Computed values

Ca$_{2}$OSe (Pmmm) by r²SCAN → shear modulus 40 GPa, modulus of elasticity 101 GPa
MgMo3Se4 (P1), neutral Se vacancy, Se-rich by r²SCAN → energy of formation 3.06 eV